Calculated properties

DFT (r2SCAN) run on Co8Pt3 (space group I4/mmm) finished: density = 13.06 g/cm3, energy relative to competing phases = 84 meV/atom, E_coh per atom = 5.02 eV/atom, Fermi-level density of states = 0.75 per eV per atom
DFT (r2SCAN) run on β-NiAl finished: density = 6.06 g/cm3, energy relative to competing phases = -57 meV/atom, E_coh per atom = 4.80 eV/atom, Fermi-level density of states = 0.39 per eV per atom; vs experiment: density 5.86 g/cm³
DFT (r2SCAN) run on Mg8PdPt2 (space group Immm) finished: density = 5.73 g/cm3, energy relative to competing phases = 34 meV/atom, E_coh per atom = 3.21 eV/atom, Fermi-level density of states = 0.30 per eV per atom
DFT (r2SCAN) run on Ta4BeGa (space group P4/mcc) finished: density = 14.14 g/cm3, energy relative to competing phases = -47 meV/atom, E_coh per atom = 6.66 eV/atom, Fermi-level density of states = 0.52 per eV per atom
DFT (r2SCAN) run on CuAl2-type FeGe2 finished: density = 7.77 g/cm3, energy relative to competing phases = 130 meV/atom, E_coh per atom = 4.05 eV/atom, Fermi-level density of states = 0.15 per eV per atom; vs experiment: density 7.7 g/cm³ (tetragonal)
DFT (r2SCAN) run on La2B2C3 (space group C2/m), spin-unpolarized finished: density = 4.88 g/cm3, E_coh per atom = 6.57 eV/atom
DFT (r2SCAN) run on Cs2MgH4 (space group I4/mmm) finished: density = 3.57 g/cm3, energy relative to competing phases = 6 meV/atom, E_coh per atom = 2.10 eV/atom
DFT (r2SCAN) run on Hf3ZnO (space group Cmcm) finished: density = 12.67 g/cm3, energy relative to competing phases = 40 meV/atom, E_coh per atom = 5.91 eV/atom, Fermi-level density of states = 0.51 per eV per atom
DFT (r2SCAN) run on MgAl (space group I41/amd) finished: density = 2.25 g/cm3, energy relative to competing phases = 49 meV/atom, E_coh per atom = 2.62 eV/atom, Fermi-level density of states = 0.39 per eV per atom
r²SCAN+U run on Ni6(P3O10)(P2O7)2 (space group P21/m) finished: density = 3.82 g/cm3, energy relative to competing phases = 29 meV/atom, Fermi-level density of states = 0.27 per eV per atom
DFT (r2SCAN) run on ordered Al2CSe0.5S0.5 (space group Pc) finished: density = 3.18 g/cm3, E_coh per atom = 5.04 eV/atom
r²SCAN+U run on BaDy2NiO5 (space group Pnma) finished: density = 8.15 g/cm3, energy relative to competing phases = -4 meV/atom
DFT (r2SCAN) run on Hf2Zr3In3 (space group Immm) finished: density = 9.17 g/cm3, energy relative to competing phases = 5 meV/atom, E_coh per atom = 4.95 eV/atom, Fermi-level density of states = 0.70 per eV per atom
r²SCAN+rVV10 run on VTeS (space group C2/m), spin-unpolarized finished: density = 5.70 g/cm3, E_coh per atom = 4.28 eV/atom, Fermi-level density of states = 0.646 per eV per atom
DFT (r2SCAN) run on Cr2TiSe4 (space group Cm) finished: density = 5.46 g/cm3, energy relative to competing phases = 17 meV/atom, E_coh per atom = 4.10 eV/atom, Fermi-level density of states = 0.25 per eV per atom
r²SCAN+U run on LiMo2(PO4)3 (space group C2) finished: density = 3.44 g/cm3, energy relative to competing phases = 8 meV/atom
DFT (r2SCAN) run on NaPd5Si2 (space group I4/mmm) finished: density = 8.54 g/cm3, energy relative to competing phases = 179 meV/atom, Fermi-level density of states = 0.32 per eV per atom
r²SCAN+U run on Fe2ZrO5 (space group Cmcm) finished: density = 4.73 g/cm3, energy relative to competing phases = 72 meV/atom
DFT (r2SCAN) run on Ag2SiS3 (space group P21/c) finished: density = 4.38 g/cm3, energy relative to competing phases = 3 meV/atom, E_coh per atom = 3.68 eV/atom; vs experiment: density 4.3988 g/cm³ (monoclinic, calculated from X-ray cell)
DFT (r2SCAN) run on K2ZnO2 (space group Ibam) finished: density = 3.49 g/cm3, energy relative to competing phases = -18 meV/atom, E_coh per atom = 3.25 eV/atom; vs experiment: density 3.36 g/cm³ (orthorhombic)
r²SCAN+rVV10 run on Ac2MnO5 (space group Pnma) finished: density = 9.16 g/cm3, energy relative to competing phases = 7 meV/atom, E_coh per atom = 6.38 eV/atom
DFT (r2SCAN) run on Al2GeSe (space group I-42d) finished: density = 3.60 g/cm3, energy relative to competing phases = 13 meV/atom, E_coh per atom = 3.83 eV/atom
r²SCAN+rVV10 run on SnTe5 (space group P2/m) finished: density = 6.51 g/cm3, energy relative to competing phases = 42 meV/atom, E_coh per atom = 2.72 eV/atom, Fermi-level density of states = 0.40 per eV per atom
DFT (r2SCAN) run on MoMnPt6 (space group P4/mmm) finished: density = 18.09 g/cm3, energy relative to competing phases = 14 meV/atom, E_coh per atom = 5.77 eV/atom, Fermi-level density of states = 0.54 per eV per atom
r²SCAN+U run on La3VO6 (space group Cmc21) finished: density = 5.85 g/cm3, energy relative to competing phases = 64 meV/atom
DFT (r2SCAN) run on Li7TaO6 (space group P1) finished: density = 4.33 g/cm3, energy relative to competing phases = 15 meV/atom, E_coh per atom = 4.97 eV/atom
r²SCAN+rVV10 run on Sc2AsSe (space group P63/mmc) finished: density = 4.93 g/cm3, E_coh per atom = 5.28 eV/atom, Fermi-level density of states = 0.505 per eV per atom
DFT (r2SCAN) run on CaCu5-type YCu5 finished: density = 7.74 g/cm3, energy relative to competing phases = -34 meV/atom, E_coh per atom = 4.13 eV/atom, Fermi-level density of states = 0.47 per eV per atom
DFT (r2SCAN) run on Ti4VBi2 (space group I4/mcm) finished: density = 7.64 g/cm3, energy relative to competing phases = -3 meV/atom, E_coh per atom = 4.21 eV/atom, Fermi-level density of states = 0.85 per eV per atom
DFT (r2SCAN) run on NdNiGe2 (space group Cmcm) finished: density = 7.80 g/cm3, energy relative to competing phases = -34 meV/atom, Fermi-level density of states = 0.42 per eV per atom
r²SCAN+U run on Fe2TeO6 (space group Pbcn) finished: density = 5.82 g/cm3
DFT (r2SCAN) run on RbMo3S3 (space group P63/m) finished: density = 4.91 g/cm3, energy relative to competing phases = -44 meV/atom, E_coh per atom = 4.74 eV/atom